the reaction RhF* → Rh* + F* on Si-terminated MnP-type RhSi(011) (axes b < a < c)
functional: harmonic transition-state theory on RPBE//rev-vdW-DF2
log10 of the reverse rate constant in s⁻¹ at 300 °C, per site at unit coverages: 4.5

gaseous ZrHCl3, name: trichlorohydridozirconium
functional: ωB97M-V without VV10//ωB97X-D3(BJ)
permanent dipole moment: 0.12 D

5-layer stack of WS2 in AbA BaB CbC BcB CbC stacking, sites lettered from the bottom, anions in capitals
functional: r2SCAN+rVV10
remark: not checked against measurements
interlayer E_bind (per interface): 22.63 meV Å⁻²
change in electrostatic potential from the bottom vacuum to the top vacuum: 55.5 mV
2D electric polarization along the upward surface normal: 0.491 pC/m

Ni(tmeda)Cl2 adsorbed on Si-terminated NiSi2(111), tmeda: tetramethylethylenediamine
functional: detailed balance with unit sticking on r2SCAN+rVV10//rev-vdW-DF2
remark: the same calculation in rev-vdW-DF2 missed its lab check on binding energies; may be bound too weakly, as this method favours another spin; some starts fell apart, so it may be short-lived
base-10 logarithm of the desorption rate constant in s⁻¹ at 200 °C: 3.0
base-10 logarithm of the desorption rate constant in s⁻¹ at 300 °C: 5.3
base-10 logarithm of the desorption rate constant in s⁻¹ at 400 °C: 7.0

an isolated pair of neutral S and Mn atoms, lowest electronic state found, head-on collision, by centre-of-mass energy
functional: scalar-relativistic MP2
remark: not checked against measurements
minimum approach distance at an energy of 1000 eV: 0.4657 angstrom
minimum approach distance at an energy of 3000 eV: 0.3083 angstrom

Ga2O3 with an amorphous structure, Ga atom (bonded to 4 O; 3.80 Å from the defect) at interstitial H (charge +1; as a hydroxyl; nearest metals Ga at 2.3 Å, Ga at 2.3 Å, Ga at 2.8 Å, Ga at 2.8 Å and Ga at 3.2 Å)
functional: r²SCAN
remark: such values missed their lab check; a learned potential made the glass
⁷¹Ga quadrupolar coupling constant C_Q: 19.9 MHz
asymmetry η_Q of the quadrupole coupling tensor: 0.88

gas-phase dissociative ionization e⁻ + Ni(CO)2(PMe3) → Ni(CO)(PMe3)⁺ + CO + 2 e⁻
functional: B2GP-PLYP-D3(BJ)//ωB97X-D3(BJ)
remark: not checked against measurements; the double hybrid and the other functionals disagree
E_th (thermochemical, 0 K): 9.41 eV

amorphous In-Ga oxide (In:Ga = 1:5), O atom (neighbours Ga at 1.84 Å (which has 4 O), Ga at 1.99 Å (5 O), In at 2.19 Å (5 O); H at 1.93 Å; 1.93 Å from the defect) at interstitial H (charge 0; as H on metal; nearest metals Ga at 2.1 Å, Ga at 2.2 Å, Ga at 2.9 Å, Ga at 2.9 Å and In at 3.1 Å)
functional: HSE06 on r2SCAN geometries
remark: a learned potential made the glass; the structure isn't a minimum in HSE06; this form is never the stable one in HSE06
s-projected atomic spin population (PAW sphere): 0.009 electrons
p-orbital spin population in the atom's PAW sphere: 0.166 electrons

gas-phase EI fragmentation N2H2 + e⁻ → [NH]⁺ + NH + 2e⁻, parent molecule: diazene
functional: B2GP-PLYP-D3(BJ)//ωB97X-D3(BJ)
remark: this method's mean absolute error is over its lab check's limit; a ground state's spin is unsure
E_th (thermochemical, 0 K): 18.56 eV

ZrO2 on Si(001) with an interfacial SiO2 layer, model's 9 O atoms bonded to four Zr in the amorphous ZrO2 in a stack
functional: PBEsol on HSE06 geometries
remark: atoms' shifts narrowly missed their lab check; one small model of the interface; includes this model's interface dipole
average initial-state O 1s core-level shift relative to the mean binding energy inside the amorphous SiO2 on the top surface of the channel: 0.04 eV
minimum O 1s core-electron binding energy (CEBE) shift in the initial-state picture, relative to the mean CEBE inside the amorphous SiO2 atop the channel: -0.30 eV
maximum initial-state (IS) O 1s core-level binding-energy shift, with zero at the mean line inside the a-SiO2 film on the top surface of the channel: 0.43 eV

OH⁻-induced splitting of the Si–N bond of the water-solvated silicon nitride cluster Si(NH2)3-NHSiH3, 3 further explicit waters, etchant at 1 mol/L, associative path
functional: DLPNO-CCSD(T)/CBS//B3LYP-D4 plus ωB97M-V/SMD solvation
remark: this method missed its lab check; the change with temperature is unreliable; ωB97M-V's Si-N barriers are far below those from measured etch rates
log10 of the Eyring rate constant per bond (s⁻¹) at 80 °C and 1 M etchant: 0.8

interstitial O2 molecule in amorphous In-Ga-Zn oxide (In:Ga:Zn = 2:1:2), at a site beside a void where it rests at charge 0 as a triplet O2 molecule, with O bonded to no metal, and O bonded to Zn at 2.32 Å
functional: HSE06
remark: a learned potential made the glass; not checked against measurements, and a related check on crystals missed; one site in one model
charge-state transition level (0/-2) under the CBM: 0.63 eV

free pair of neutral beryllium and tellurium atoms, lowest electronic state found
functional: scalar-relativistic r2SCAN
ε_HOMO(R = 0.4 Å): -5.23 eV
ε_HOMO(R = 0.45 Å): -5.52 eV
ε_HOMO(R = 0.5 Å): -7.76 eV
ε_HOMO(R = 0.6 Å): -8.01 eV
ε_HOMO(R = 0.7 Å): -7.76 eV
ε_HOMO(R = 0.8 Å): -7.16 eV

abstraction MoOCl3(g) + CH3(g) → MoOCl2(g) + CH3Cl(g)
functional: ωB97M-V//ωB97X-D3(BJ)
Eckart transmission coefficient for the highest-energy transition state at 100 °C: 1.2
Eckart transmission coefficient for the highest-energy transition state at 200 °C: 1.1
Eckart transmission coefficient for the highest-energy transition state at 300 °C: 1.1
Eckart transmission coefficient for the highest-energy transition state at 400 °C: 1.1

amorphous In-Ga-Zn-O (In:Ga:Zn = 1:3:2), O atom (bonded to 2 In and 1 Ga; 2.90 Å from the defect) at an O vacancy holding two H (charge +2; as one H on metal and a hydroxyl; the missing O was bonded to 2 In and 1 Ga; nearest metals Ga at 1.9 Å, In at 2.1 Å, In at 2.2 Å, Ga at 3.2 Å and Ga at 3.2 Å)
functional: HSE06 on r2SCAN geometries
remark: such values missed their lab check; a learned potential made the glass
oxygen-17 quadrupolar coupling C_Q: 5.29 MHz

gas-phase negative ion formation via e⁻ + TaF2Cl3 → TaF2Cl2 + Cl⁻
functional: PBE0-D3(BJ)//ωB97X-D3(BJ)
remark: not checked against measurements
E_th (thermochemical, 0 K): 0.47 eV

IrAl (Pm-3m), random substitution of iridium by aluminum, 11.8 per 100 lattice sites, or 24% of the Ir sites, atoms at rest, averaged over directions
functional: LDA + Kubo-Greenwood on PBEsol geometries
remark: not checked against measurements; spin-orbit coupling, which is left out, would probably raise it; a cell changed shape, which a film might not allow
ρ_res: 90.4 μΩ-cm
specific residual resistivity of the defects ρ_0/c: 7.7 μΩ cm per % of sites

Ruddlesden-Popper Sr2TiO4 supercell (4 f.u.) in which Zr replaces 1 of the Ti atoms, stress-free, space group P4/m, the ideal Ruddlesden-Popper cell's axes a ≤ b
functional: PBEsol on r2SCAN+rVV10 geometries
remark: not checked against measurements
average strontium Born charge along a: 2.37 e
average Born dynamical charge of Sr along b: 2.37 e
average Born effective charge of Sr along the c axis: 2.74 e
average zirconium Born charge along a: 6.43 e
average Born dynamical charge of Zr along b: 6.43 e
average Born effective charge of Zr along the c axis: 4.94 e

the aqueous cleavage of the Si-Ge bond of SiH(GeH3)(SiH3)-GeH3 (a cluster model of SiGe) by HF2⁻, 3 further explicit waters, etchant at 1 mol/L, associative path
functional: LC-ωPBE-D3(BJ)/SMD//B3LYP-D4
remark: this method missed its lab check; the change with temperature is unreliable; ωB97M-V's barriers for Ge and SiGe are far above those from measured etch rates
log10 of the Eyring rate constant per bond (s⁻¹) at 80 °C and 1 M etchant: -5.4

bare Ru(0001), inhibitor layer of aniline (bound by aniline → C6H6N* + ½ H2), 1.57 nm² cell
functional: RPBE//r2SCAN+rVV10
remark: r2SCAN+rVV10 missed its lab check on layers' densities and losses
ΔE_rxn per added molecule, 0 → 0.6 nm⁻²: -0.50 eV
ΔE_rxn per added molecule, 0.6 → 1.3 nm⁻²: -0.31 eV
ΔE_rxn per added molecule, 1.3 → 1.9 nm⁻²: 0.09 eV
ΔE_rxn per added molecule, 1.9 → 2.5 nm⁻²: 0.74 eV

Cu (Fm-3m), free-standing 0.51 nm thick (110) film, 4 atomic layers
functional: RPBE on rescaled r2SCAN geometries
remark: this method missed its lab check on elements' work functions
work function: 4.23 eV

amorphous SiO2 with 4.1 OH per nm², full inhibitor layer of bis(dimethylamino)dimethylsilane (bound by SiMe2(NMe2)2 + H* → SiC4H12N* + C2H7N), 1.45 nm² cell, 2.1 molecules per nm²
functional: r2SCAN+rVV10
remark: one patch of a glass that a learned potential made; the slab has a lower form
average length of the Si–O bonds anchoring the molecules to the surface: 1.68 angstrom
mean charge of a molecule's largest adsorbed fragment from Bader analysis: 0.88 e
inhibitor-induced change in the dipole moment of the cell, relative to the uninhibited surface, positive if its positive end points away from the surface: 0.51 e Å

clean silicon (001) surface with the 2×1 reconstruction, reaction NH3(g) → NH2* + H* (dissociative adsorption) at facing atoms of two dimer rows (bare Si and bare Si), 2.36 nm² cell
functional: r2SCAN+rVV10
remark: the path was followed in a higher electronic state
zero-point correction to the reaction energy (from the separated reactants to the product): 0.00 eV

low-density a-InGaZnO4 (ρ = 5.53 g/cm³), O atom (neighbours Ga at 1.85 Å (which has 4 O), Zn at 1.89 Å (4 O), In at 2.10 Å (5 O)), defect-free, quenched sample 3, 1 eV broadening, energy scale calibrated to ZnO's measured peak
functional: r2SCAN with a full core hole
remark: not checked against measurements; a learned potential made the glass
O K-edge XANES peak cross-section (only peak): 1.05 Mb

CuAu-I ordered InGaAs2, arsenic-on-indium antisite (AsIn), net spin 0 μB at charge +2 and 1 μB at charge +1
functional: DD-r2SCAN
remark: such values missed their lab check
vertical emission energy for radiative electron capture at charge state +2: 0.15 eV
E_opt (vertical), electron photoionization to the conduction band from charge +1: 0.49 eV
vertical emission energy for radiative hole capture at charge state +1: 0.16 eV
optical ionization energy (vertical) for hole detrapping from charge +2: 0.50 eV

an O vacancy with added 2 H near the interface of amorphous Al2O3 on amorphous InGaZn4O7, 6.4 Å into the amorphous InGaZn4O7 from interface 1
functional: HSE06
remark: one site in one model; one charge is only metastable; the glass itself may hold the carrier; the passivant doesn't stay bonded at the defect; includes a wider rearrangement of the stack; this method missed its lab check
(+4/+3) charge transition level above the VBM of amorphous InGaZn4O7: 2.72 eV

one In atom on substrate-free graphene with a hexagonal six-atom vacancy whose 6 undercoordinated edge atoms are exchanged for N
functional: r2SCAN+rVV10
remark: not checked against measurements; leaving the opening costs more
ΔE‡ for passage through the sheet, relative to the landing site: 0.31 eV

WSi2 (I4/mmm), C11b structure, in tension along [001], other stresses relaxed
functional: RPBE
remark: not checked against measurements; in r2SCAN an instability sets in before the peak
ε_eng at peak tensile stress: 17.5 %

gaseous Mo(NH2), name: amidomolybdenum
functional: binary-encounter-Bethe (BEB) theory on Hartree-Fock orbitals with an ωB97M-V threshold
remark: not checked against measurements; Hartree-Fock's electronic state may differ from DFT's; a structure keeps a stray imaginary mode
Maxwellian EII rate coefficient at kT_e = 2 eV: 1.1e-15 m³/s
Maxwellian EII rate coefficient at kT_e = 3 eV: 5.3e-15 m³/s
Maxwellian EII rate coefficient at kT_e = 5 eV: 2.3e-14 m³/s
Maxwellian EII rate coefficient at kT_e = 10 eV: 8.4e-14 m³/s

isolated CO molecule on unsupported graphene with a V_6 pore (one hexagon removed) lined by 6 O atoms in place of C
functional: transition-state theory on RPBE-D3(0) on r2SCAN+rVV10 geometries
remark: not checked against measurements; rough, by a factor of ten or more; no tunnelling
log10 of the permeation rate per pore in s⁻¹ from the gas at 1 bar and 25 °C: 1.6
log10 of the permeation rate per pore in s⁻¹ from the gas at 1 bar and 400 °C: 3.8

gaseous AlMe2(NSi2H6), name: (disilylamido)dimethylaluminium
functional: ωB97X-D3(BJ)
distance from central Al to ligand C: 1.949 angstrom
r(Al-N): 1.800 angstrom
θ(C–Al–C): 125 deg
smallest C–Al–N valence angle: 115 deg
θ_max(C–Al–N): 120 deg

free pair of neutral arsenic and palladium atoms, lowest electronic state found, relative to the separate atoms
functional: scalar-relativistic CCSD(T)
remark: not checked against measurements
E_int at R = 0.45 Å: 3166.5 eV
E_int at R = 0.5 Å: 2249.9 eV
E_int at R = 0.6 Å: 1205.6 eV
E_int at R = 0.7 Å: 704.9 eV
E_int at R = 0.8 Å: 434.2 eV
E_int at R = 0.9 Å: 272.8 eV